{"formula": "amorphous SiOCN with 11% H (modelled as Si40O40N18C10H14)", "case": "reaction Si-O + H2O → Si-OH + H-O of one molecule with one Si-O bond, at one 1.67 Å bond picked for a low product, with the attacked Si bonded to 3 O and 1 C, and the leaving O to 2 Si at an angle of 172° to the bond, with the molecule beside it, before it reacts", "xc": "r2SCAN+rVV10", "remark": "the glass is a bond-switching model", "net Bader charge of the silicon atom under attack [e]": 3.09, "AIM charge on the departing oxygen atom [e]": -1.63, "Bader effective charge of the O atom originating from the molecule [e]": -1.23, "AIM charge on the hydrogen atom being transferred [e]": 0.62}